Simulation summary

With PBEsol, quasi-harmonic to first order, we obtain for CuGe2P2 (space group I41/amd) an orientationally averaged linear TEC α at room temperature (GGA-PBEsol) of 5.3 ppm/°C, an average linear thermal expansion coefficient from 300 to 1000 K calculated with PBEsol of 6.3 ppm/°C, an average Grüneisen parameter at room temperature (PBEsol) of 0.70 and a PBEsol temperature derivative of pressure at constant volume at room temperature of 1.35 MPa/K.
Calculations on lutetium nickel boride (Lu2Ni3B6) (space group Cmmm) with PBEsol, quasi-harmonic to first order yield an orientationally averaged linear TEC α at room temperature (GGA-PBEsol) of 7.7 ppm/°C, an average linear thermal expansion coefficient from 300 to 1000 K calculated with PBEsol of 9.3 ppm/°C, an average Grüneisen parameter at room temperature (PBEsol) of 1.52 and a PBEsol temperature derivative of pressure at constant volume at room temperature of 4.67 MPa/K.
Calculations on intermetallic MoAl11 (space group P-31m) with PBEsol, quasi-harmonic to first order yield an orientationally averaged linear TEC α at room temperature (GGA-PBEsol) of 16.3 ppm/°C, an average linear thermal expansion coefficient from 300 to 1000 K calculated with PBEsol of 17.4 ppm/°C, an average Grüneisen parameter at room temperature (PBEsol) of 1.95 and a PBEsol temperature derivative of pressure at constant volume at room temperature of 4.67 MPa/K.
Calculations on Na2SrHgSb2 (space group P3m1) with PBEsol, quasi-harmonic to first order yield an orientationally averaged linear TEC α at room temperature (GGA-PBEsol) of 24.7 ppm/°C, an average Grüneisen parameter at room temperature (PBEsol) of 1.63 and a PBEsol temperature derivative of pressure at constant volume at room temperature of 2.39 MPa/K.
With PBEsol, quasi-harmonic to first order, we obtain for intermetallic ThAl3 (space group P63/mmc) an orientationally averaged linear TEC α at room temperature (GGA-PBEsol) of 9.9 ppm/°C, an average linear thermal expansion coefficient from 300 to 1000 K calculated with PBEsol of 10.6 ppm/°C and an average Grüneisen parameter at room temperature (PBEsol) of 1.43.
With PBEsol, quasi-harmonic to first order, we obtain for Ti3Mo2Si3B (space group P63/mcm) an orientationally averaged linear TEC α at room temperature (GGA-PBEsol) of 6.6 ppm/°C, an average linear thermal expansion coefficient from 300 to 1000 K calculated with PBEsol of 7.5 ppm/°C, an average Grüneisen parameter at room temperature (PBEsol) of 1.51 and a PBEsol temperature derivative of pressure at constant volume at room temperature of 3.94 MPa/K.
With PBEsol, quasi-harmonic to first order, we obtain for TbLuW2C3 (space group Cm) an orientationally averaged linear TEC α at room temperature (GGA-PBEsol) of 5.2 ppm/°C, an average linear thermal expansion coefficient from 300 to 1000 K calculated with PBEsol of 6.1 ppm/°C, an average Grüneisen parameter at room temperature (PBEsol) of 1.19 and a PBEsol temperature derivative of pressure at constant volume at room temperature of 2.74 MPa/K.
With PBEsol, quasi-harmonic to first order, we obtain for scandium iridium phosphide (ScIr2P2) (space group P-3m1) an orientationally averaged linear TEC α at room temperature (GGA-PBEsol) of 8.0 ppm/°C, an average linear thermal expansion coefficient from 300 to 1000 K calculated with PBEsol of 8.7 ppm/°C, an average Grüneisen parameter at room temperature (PBEsol) of 1.68 and a PBEsol temperature derivative of pressure at constant volume at room temperature of 3.99 MPa/K.
Calculations on Mg2Zn3Si4As9 (space group C2) with PBEsol, quasi-harmonic to first order yield an orientationally averaged linear TEC α at room temperature (GGA-PBEsol) of 5.8 ppm/°C, an average linear thermal expansion coefficient from 300 to 1000 K calculated with PBEsol of 6.7 ppm/°C, an average Grüneisen parameter at room temperature (PBEsol) of 0.66 and a PBEsol temperature derivative of pressure at constant volume at room temperature of 1.12 MPa/K.
With PBEsol, quasi-harmonic to first order, we obtain for B2 AuYb an orientationally averaged linear TEC α at room temperature (GGA-PBEsol) of 16.2 ppm/°C, an average linear thermal expansion coefficient from 300 to 1000 K calculated with PBEsol of 16.7 ppm/°C, an average Grüneisen parameter at room temperature (PBEsol) of 1.88 and a PBEsol temperature derivative of pressure at constant volume at room temperature of 3.66 MPa/K.
Calculations on anti-CdI2-type Ta2C with PBEsol, quasi-harmonic to first order yield an orientationally averaged linear TEC α at room temperature (GGA-PBEsol) of 4.2 ppm/°C, an average linear thermal expansion coefficient from 300 to 1000 K calculated with PBEsol of 4.9 ppm/°C and an average Grüneisen parameter at room temperature (PBEsol) of 1.41. As measured, it has a linear thermal expansion coefficient of 7.8 10⁻⁶/K.
Calculations on LaB2C2 (space group P4/mbm) with PBEsol, quasi-harmonic to first order yield an orientationally averaged linear TEC α at room temperature (GGA-PBEsol) of 5.2 ppm/°C, an average linear thermal expansion coefficient from 300 to 1000 K calculated with PBEsol of 6.6 ppm/°C and an average Grüneisen parameter at room temperature (PBEsol) of 1.13.
Calculations on Ti3SiC2 (space group P63/mmc) with PBEsol, quasi-harmonic to first order yield an orientationally averaged linear TEC α at room temperature (GGA-PBEsol) of 6.8 ppm/°C, an average linear thermal expansion coefficient from 300 to 1000 K calculated with PBEsol of 8.2 ppm/°C, an average Grüneisen parameter at room temperature (PBEsol) of 1.50 and a PBEsol temperature derivative of pressure at constant volume at room temperature of 3.93 MPa/K. Measurements on it find a linear thermal expansion coefficient of 9.3 10⁻⁶/K.
Calculations on Heusler GaPd2Li with PBEsol, quasi-harmonic to first order yield an orientationally averaged linear TEC α at room temperature (GGA-PBEsol) of 14.7 ppm/°C, an average linear thermal expansion coefficient from 300 to 1000 K calculated with PBEsol of 15.7 ppm/°C, an average Grüneisen parameter at room temperature (PBEsol) of 2.07 and a PBEsol temperature derivative of pressure at constant volume at room temperature of 5.88 MPa/K.
With PBEsol, quasi-harmonic to first order, we obtain for Ir5Mg2B2As (space group P4/mbm) an orientationally averaged linear TEC α at room temperature (GGA-PBEsol) of 8.5 ppm/°C, an average linear thermal expansion coefficient from 300 to 1000 K calculated with PBEsol of 9.3 ppm/°C, an average Grüneisen parameter at room temperature (PBEsol) of 2.07 and a PBEsol temperature derivative of pressure at constant volume at room temperature of 5.79 MPa/K.
Calculations on intermetallic LaRu6Pd2Ga8 (space group I4/mmm) with PBEsol, quasi-harmonic to first order yield an orientationally averaged linear TEC α at room temperature (GGA-PBEsol) of 10.6 ppm/°C, an average linear thermal expansion coefficient from 300 to 1000 K calculated with PBEsol of 11.1 ppm/°C, an average Grüneisen parameter at room temperature (PBEsol) of 2.00 and a PBEsol temperature derivative of pressure at constant volume at room temperature of 5.29 MPa/K.
Calculations on YCuSi (space group P63/mmc) with PBEsol, quasi-harmonic to first order yield an orientationally averaged linear TEC α at room temperature (GGA-PBEsol) of 8.9 ppm/°C, an average linear thermal expansion coefficient from 300 to 1000 K calculated with PBEsol of 9.6 ppm/°C, an average Grüneisen parameter at room temperature (PBEsol) of 1.19 and a PBEsol temperature derivative of pressure at constant volume at room temperature of 2.54 MPa/K.
Calculations on calcium rhodium indium phosphide (Ca4Rh6InP6) (space group Im-3m) with PBEsol, quasi-harmonic to first order yield an orientationally averaged linear TEC α at room temperature (GGA-PBEsol) of 11.8 ppm/°C, an average linear thermal expansion coefficient from 300 to 1000 K calculated with PBEsol of 12.7 ppm/°C, an average Grüneisen parameter at room temperature (PBEsol) of 1.66 and a PBEsol temperature derivative of pressure at constant volume at room temperature of 3.77 MPa/K.
With PBEsol, quasi-harmonic to first order, we obtain for BaB2C6 (space group Fmm2) an orientationally averaged linear TEC α at room temperature (GGA-PBEsol) of 2.7 ppm/°C, an average linear thermal expansion coefficient from 300 to 1000 K calculated with PBEsol of 4.1 ppm/°C, an average Grüneisen parameter at room temperature (PBEsol) of 0.54 and a PBEsol temperature derivative of pressure at constant volume at room temperature of 0.77 MPa/K.
With PBEsol, quasi-harmonic to first order, we obtain for magnesium palladium hydride (MgPd3H) (space group Pm-3m) an orientationally averaged linear TEC α at room temperature (GGA-PBEsol) of 16.1 ppm/°C, an average linear thermal expansion coefficient from 300 to 1000 K calculated with PBEsol of 18.2 ppm/°C, an average Grüneisen parameter at room temperature (PBEsol) of 2.38 and a PBEsol temperature derivative of pressure at constant volume at room temperature of 7.05 MPa/K.
With PBEsol, quasi-harmonic to first order, we obtain for Mo4PdP5 (space group P63/mmc) an orientationally averaged linear TEC α at room temperature (GGA-PBEsol) of 6.4 ppm/°C, an average linear thermal expansion coefficient from 300 to 1000 K calculated with PBEsol of 7.2 ppm/°C, an average Grüneisen parameter at room temperature (PBEsol) of 1.64 and a PBEsol temperature derivative of pressure at constant volume at room temperature of 4.10 MPa/K.
With PBEsol, quasi-harmonic to first order, we obtain for Pa5SnSb3 (space group P63/mcm) an orientationally averaged linear TEC α at room temperature (GGA-PBEsol) of 8.8 ppm/°C, an average linear thermal expansion coefficient from 300 to 1000 K calculated with PBEsol of 9.5 ppm/°C, an average Grüneisen parameter at room temperature (PBEsol) of 1.66 and a PBEsol temperature derivative of pressure at constant volume at room temperature of 2.83 MPa/K.
Calculations on protactinium arsenide (PaAs2) (space group P4/nmm) with PBEsol, quasi-harmonic to first order yield an orientationally averaged linear TEC α at room temperature (GGA-PBEsol) of 9.3 ppm/°C, an average linear thermal expansion coefficient from 300 to 1000 K calculated with PBEsol of 9.8 ppm/°C and an average Grüneisen parameter at room temperature (PBEsol) of 1.69.
Calculations on zincblende BeS (space group F-43m) with PBEsol, quasi-harmonic to first order yield an orientationally averaged linear TEC α at room temperature (GGA-PBEsol) of 6.2 ppm/°C, an average linear thermal expansion coefficient from 300 to 1000 K calculated with PBEsol of 8.5 ppm/°C, an average Grüneisen parameter at room temperature (PBEsol) of 0.83 and a PBEsol temperature derivative of pressure at constant volume at room temperature of 1.75 MPa/K.